First-principles data

2H-WSe2 (P63/mmc) with Sb on 6.25% of the Se sites (2.0×10²¹ cm⁻³), bulk layered crystal, periodic array of neutral dopants, at the undoped r2SCAN+rVV10 lattice, no spin-orbit coupling; TASK on r2SCAN+rVV10 geometries (remark: not checked against measurements; the sampled k-points may miss some valleys); distance of E_F below the VB edge (undoped host, equal number of holes, jellium countercharge): 0.468 eV
hydroxylated α-Al2O3(0001) slab carrying 15.3 bridging OH groups per square nanometer of surface, N atom (in a molecule with no bond to the surface; bonded to 2 C and Zr; accepting an H bond from O; one of 3 alike) of intact adsorbed ZrCp(NMe2)3, surface concentration Γ = 0.73 nm⁻²; HSE06 ΔSCF on r2SCAN+rVV10 geometries (remark: its lab check passed, but had no case like this); N 1s core-level binding energy (CLBE, from the surface's pre-adsorption vacuum level, aligned to one measured peak): 401.83 eV
the gas-phase insertion MoOCl4 + SiHCl → MoO(SiHCl2)Cl3; CCSD(T)//ωB97X-D3(BJ) (remark: the same calculation in ωB97M-V missed its lab check on transition metals' reaction enthalpies); H(products) − H(reactants) at 298 K: -255.7 kJ mol⁻¹
Re in P63/mmc, Mn on Re's site; PBEsol on r2SCAN geometries; μ(Mn): 1.00 μ_B
Ge(100)-(2×1) with H-Ge-Ge-H surface dimers, reaction Ge-H* + ZrCl4 → Ge-ZrCl3* + HCl (ligand exchange on a hydrogen-ended surface), periodic surface cell, 1.28 nm²; rev-vdW-DF2//r2SCAN+rVV10 (remark: not checked against measurements); energy of adsorption before reaction, with negative values for bound states: -0.48 eV; net reaction energy including product desorption, from separated reactants to separated products: 1.03 eV; product-complex energy relative to the separated reactants (products adsorbed, not yet desorbed): 0.66 eV; energy of desorption of the gaseous product: 0.37 eV
reactant adduct of the vapor-phase abstraction step ScBr3 + GeH3 → ScBr2 + GeH3Br, spin doublet; PW6B95-D3(BJ)//ωB97X-D3(BJ) (remark: not checked against measurements); ΔH_298 with respect to the isolated reactants: -57.2 kJ mol⁻¹
clean Cu(111) surface, F atom (in F5Mo; bonded to Mo, and to Cu of the surface; F-Mo 2.04 Å, F-surface Cu 2.09 Å; one of 2 alike) of the adsorbed product of the step MoF6 → MoF5* + F*, surface concentration Γ = 1.14 nm⁻²; RPBE ΔSCF on r2SCAN+rVV10 geometries (remark: not checked against measurements; may be in another magnetic state; the product may have lower forms); BE(F 1s) + Φ(adsorbate-free surface) − BE(F 1s, F bonded to Mo in MoF6 gas): -5.28 eV
hexagonal TaN in P-62m, hexagonal, Fe impurity, chemical-potential range limited by precipitation of the pure elements or by vacancies forming spontaneously, without other compounds as competing phases; r2SCAN (remark: this method missed its lab check; may not be converged with the cell's size; this route is in doubt); Ta-rich equilibrium activation enthalpy of diffusion via V_Ta, with its most stable site as the zero of energy: 6.66 eV; equilibrium activation energy Q for diffusion via Ta vacancies in the N-rich limit, measured from its lowest-energy site: 3.96 eV
OH-terminated α-cristobalite SiO2(101) with 4.9 single Si-OH groups per nm², band of the Si-O stretch of OH bonded to Si (the higher in wavenumber of 2 such; one mode per cell) at the reacting site after the step O-SiMe3* + ZrCp(NMe2)3 → O-Zr(C5H5)(NMe2)2* + SiMe3(NMe2) (earlier: SiMe3(NMe2) binds at O-H and loses NMe2 as HNMe2), supercell cross-section 1.6 nm²; rev-vdW-DF2 (remark: not checked against measurements; the product may have lower forms); IR intensity per cell with the field normal to the surface: 53 km/mol
Nb_Mo in a-MoN, site average; r2SCAN (remark: a learned potential made the glass); Bader charge of Nb: 1.74 e; Bader volume of Nb: 11.6 Å³; Nb magmom: 0 μ_B; nearest-neighbor distance of Nb: 2.04 Å
hexagonal TiB2 in P6/mmm, hexagonal, V_Ti–Cl complex, chlorine with 6 B and 2 Ti in its coordination shell; r2SCAN (remark: rough, from a coarse k-mesh); V_rel: 7.7 Å³
VN in P-6m2, dissolved Ga, rich limits set by the pure elements or spontaneous vacancies, ignoring other compounds; r2SCAN (remark: this method missed its lab check; this route is in doubt); equilibrium activation energy Q for diffusion via V vacancies in the V-rich limit, measured from its lowest-energy site: 6.57 eV; equilibrium activation energy for diffusion by the N vacancy mechanism, relative to its most stable site (V-rich limit): 5.50 eV; equilibrium activation energy for diffusion by the V vacancy mechanism, relative to its most stable site (N-rich limit): 3.86 eV; N-rich equilibrium activation enthalpy of diffusion via V_N, with its most stable site as the zero of energy: 13.62 eV
GaSb in F-43m, interstitial H at the Sb core of the 30° Shockley partial, Burgers vector 1/6⟨112⟩, line along ⟨110⟩, glide plane (111), core structure: glide set, with its core atoms paired along the line, one defect per 17.3 Å of line; HSE06 on r2SCAN geometries (remark: not checked against measurements; an electronic state is unsure); ground-state charge of the core-segregated defect with E_F at the middle of the band gap: -1 e; ground-state charge of the defect in bulk material away from the dislocation, E_F at the middle of the band gap: 1 e; charge transition level ε(+1/-1) in the bulk, relative to the VBM: 0.49 eV
substitutional Cl on the Si site at the Si-terminated NiSi2(111)/Ta-terminated WC-type TaN(0001) coincidence interface, interfacial solute density of one atom per 0.88 nm², 7:12 surface cells in coincidence at 10.9°, TaN side strained by -1% and -1%; r2SCAN (remark: not checked against measurements; an idealized interface, with no sites tried inside the TaN; the host has moments that may be an artifact; the conductor would break within itself first); free surface segregation energy, bulk NiSi2 substitutional site → NiSi2 fracture surface (negative when surface-bound): -3.08 eV
amorphous Ga-Zn-O with Ga:Zn = 1:1, O atom (bonded to 2 Ga and 1 Zn at 1.83 to 2.00 Å), defect-free quenched configuration #7; r2SCAN (remark: such values missed their lab check; a learned potential made the glass; the sign means little, as η is near 1); ¹⁷O NMR quadrupolar coupling parameter C_Q: 4.12 MHz; quadrupolar asymmetry parameter η_Q: 0.96
hydroxylated hexagonal La2O3(0001) with 10.0 × 10¹⁴ OH per cm², band of the rock of CH3 bonded to Si (mixed with the antisymmetric Si-C stretch of CH3 bonded to Si; the lower in wavenumber of 2 such; 2 modes per cell) at the reacting site after the step O-H* + SiMe3(NMe2) → O-SiMe3* + HNMe2, supercell cross-section 1.2 nm²; r2SCAN+rVV10 (remark: such values missed their lab check in r2SCAN+rVV10; one of several forms of this termination; the product may have lower forms); lowest harmonic frequency in the band: 740 cm⁻¹; ω_harm (highest mode of the band): 750 cm⁻¹
N on Si's site near the interface of pseudomorphic Si0.75Ge0.25 on Si(001), 3.7 Å into the Si from interface 1, at a site bonded to 4 Si; r2SCAN (remark: one site in one model; one charge is only metastable; the same calculation in HSE06 missed its lab check); thermodynamic charge transition level ε(+1/0) referenced to the Si0.75Ge0.25 valence band maximum: -0.10 eV
amorphous In-Zn-O with In:Zn = 5:1, In atom (with a share of the trapped electrons; neighbours O at 2.19, 2.24, 2.40 and 2.50 Å; nearest metal Zn at 2.62 Å; 1.8 Å from the defect) at an O vacancy with one H 2.8 Å away (charge -1; as H on metal; the missing O was bonded to 2 In and 1 Zn; the metals nearest to the vacant site are In at 1.8 Å, Zn at 1.9 Å, In at 2.5 Å, Zn at 2.7 Å and In at 3.6 Å); HSE06 on r2SCAN geometries (remark: such values missed their lab check, which had only other elements; a learned potential made the glass; it may ionize in a larger cell; metals trap two of the electrons, and in HSE06 such forms are almost never as stable as charge +1; the sign means little, as η is near 1); QCC C_Q for In-115: 234 MHz; quadrupolar asymmetry parameter η_Q: 0.87
wurtzite GaN in P6_3mc, hexagonal, manganese-on-gallium substitution next to a sulfur-on-nitrogen substitution, charge +1, Cs symmetry, local vibrational mode: the 2nd highest of 3, in a phonon gap; RPBE at r2SCAN's lattice (remark: its lab check passed, but had no case like this); harmonic vibrational wavenumber: 393 cm⁻¹
gaseous Zr(CF3)Cl3, name: trichloro(trifluoromethyl)zirconium; G0W0@ωB97X-D3(BJ)//ωB97X-D3(BJ) (remark: not checked against measurements); IE of occupied level 7, numbered from the top with degenerate levels merged: 15.7 eV; IE of occupied level 8, numbered from the top with degenerate levels merged: 16.7 eV; IE of occupied level 9, numbered from the top with degenerate levels merged: 19.0 eV; IE of occupied level 10, numbered from the top with degenerate levels merged: 19.8 eV; IE of occupied level 11, numbered from the top with degenerate levels merged: 23.1 eV; IE of occupied level 12, numbered from the top with degenerate levels merged: 25.2 eV
amorphous HfO2 with 6.7 OH per nm², then modified (added HCl: 6.7 per nm²), recoil ejection of H3O from the surface, kick along the outward normal to the group H3O as a whole, which has no covalent bonds to the surface and whose O lies 0.41 Å below the highest atom, 1.19 nm² cell at 0 K, one trajectory after a recoil of 3.361 eV; r2SCAN molecular dynamics (remark: may be off, as the trajectory didn't conserve energy well; a learned potential made the glass); ejection angle from the surface normal as the H2O clears the surface: 30 deg; in-plane COM kinetic energy of the outgoing H2O as it escapes the surface: 0.10 eV; rotational and vibrational kinetic energy of H2O on leaving the surface: 0.04 eV; slab KE as the H2O fragment clears the surface: 1.74 eV; displacement of the most displaced slab atom as the departing H2O clears the surface: 3.39 Å
HfZrO4 in Pc, C on O's site next to Sr on Hf's site, polar orthorhombic phase, Hf and Zr in alternate (001) planes, charge -1, spin 1/2, on the O site with 2 Hf and 1 Zr at a mean 2.11 Å, about C1 symmetry, nucleus: Zr with 7 O at 2.05 to 2.30 Å, 3.55 Å from the atom with the most spin; DD-PBE0 on HSE06 geometries; ⁹¹Zr nuclear quadrupole coupling constant (NQCC): -29.1 MHz; spin density integrated over the atom's Voronoi cell: 0.008 electrons
gaseous HfCp2(NH2)2, name: diamidobis(cyclopentadienyl)hafnium; binary-encounter-Bethe (BEB) theory on G0W0 levels//ωB97X-D3(BJ) (remark: not checked against measurements); total electron ionization cross section at 8 eV: 0.0740 Å²; total electron ionization cross section at 10 eV: 1.34 Å²; total electron ionization cross section at 12 eV: 3.50 Å²; total electron ionization cross section at 15 eV: 7.66 Å²; total electron ionization cross section at 20 eV: 15.3 Å²; total electron ionization cross section at 30 eV: 25.9 Å²
amorphous In-Ga oxide (In:Ga = 1:5), O atom (neighbours Ga at 1.84 Å (which has 5 O), Ga at 1.96 Å (5 O), Ga at 1.98 Å (5 O), Ga at 2.21 Å (5 O)), defect-free, quenched sample 8, 1 eV broadening, energy scale calibrated to ZnO's measured peak; LAK with a full core hole on r2SCAN geometries (remark: such values missed their lab check; a learned potential made the glass); O K-edge absorption threshold (taken at a cross-section of 0.25 Mb): 532.91 eV; centre of gravity of the oxygen K-edge X-ray absorption spectrum over 528–548 eV: 539.35 eV; O K-edge XAS peak position (1st of 3 peaks): 534.5 eV; absorption peak position E_peak at the O K edge (peak 2 of 3): 539.7 eV; position of the 3rd of 3 oxygen K-edge X-ray absorption peaks: 541.9 eV
Nb impurity at the Sigma 11 (113) symmetric tilt boundary about [1-10] in fcc Rh, 1 solute atom per 0.84 nm²; r2SCAN (remark: only its sign was checked against measurements); Rice-Wang strengthening energy per solute atom (positive = strengthening, negative = embrittling), solute left at its as-cleaved site: -0.01 eV; ΔW_sep (solute at its as-cleaved surface site): 0.00 J/m^2
amorphous SiOCN network in which 11% of the atoms are hydrogen (simulation cell Si40O40N18C10H14), reaction Si-O + HCl → Si-Cl + H-O of one molecule with one Si-O bond, one bond chosen as representative, 1.62 Å long, coordination 3 O + 1 N at the attacked Si and 2 Si at the leaving O, angle at that O 120°; r2SCAN+rVV10 (remark: the glass is a bond-switching model); calculated E_g (Γ point, unreacted cell without the molecule): 4.89 eV; calculated E_g (supercell, Γ, pre-reaction complex): 4.89 eV
dissociation of adsorbed Ti(CH3)Cl3 into adsorbed Ti(CH3)Cl2 and adsorbed Cl on the Si-terminated (021) surface of C49-TiSi2 (indexed with a < c < b); rev-vdW-DF2 (remark: this method missed its lab check; an adsorbed state has a lower form, perhaps behind a barrier; DFT didn't follow the whole path); E_a from the adsorbed reactant: 0.13 eV
rhombohedral LaAlO3, interstitial fluorine, minimum-energy geometry along the jump path; HSE06 (remark: rough, as the host's stress is far from linear; depends on the cell's size; a rival form or path lies close; not checked against measurements); relaxation volume of the defect with charge +1, electron chemical potential at the VBM: 13.9 Å³; relaxation volume in charge state +1 with the Fermi level at the conduction band minimum: 12.5 Å³
cubic MgO in Fm-3m, cubic, boron-on-magnesium substitution next to a scandium-on-magnesium substitution, charge +1, Cs symmetry, local vibrational mode: the highest of 3; RPBE at r2SCAN's lattice (remark: its lab check passed, but had no case like this); harmonic vibrational wavenumber: 728 cm⁻¹
amorphous In-Ga-O with In:Ga = 1:1, O atom (bonded to 2 In and 1 Ga; 2.29 Å from the defect) at an O vacancy holding two H (charge 0; as two H on metals; the missing O was bonded to 3 In and 1 Ga; nearest metals In at 1.9 Å, In at 2.1 Å, Ga at 2.4 Å, In at 2.5 Å and In at 3.9 Å); r2SCAN (remark: not checked against measurements; a learned potential made the glass; with the core hole its sign may differ); O 1s BE shift (initial state only) vs. mean O BE of the defect-free film: 0.12 eV; initial-state O 1s core-level binding energy shift relative to the same atom in the defect-free structure: 0.25 eV
polar orthorhombic (Pca21) Hf0.25Zr0.75O2 with Ga on 6.25% of the cation sites and compensating vacancies on 1.56% of the O sites, stress-free, one quasi-random Zr23Hf7Ga2O63 cell, single domain, axis 1 the long one and 3 along the polarization as counted from fluorite; r2SCAN (remark: not checked against measurements); stiffness matrix element C44: 71 GPa; stiffness matrix element C55: 57 GPa; stiffness matrix element C66: 96 GPa
amorphous HfO2 on amorphous InGa3Zn2O8, O atom (bonded to 1 Zn at 1.99 Å and 2 Hf at 1.99 to 2.14 Å; at the interface) in a stack; r2SCAN ΔSCF on HSE06 geometries (remark: atoms' shifts narrowly missed their lab check; one small model of the interface); core-level O 1s binding-energy shift (relative to the mean line inside the atom's own layer): -0.82 eV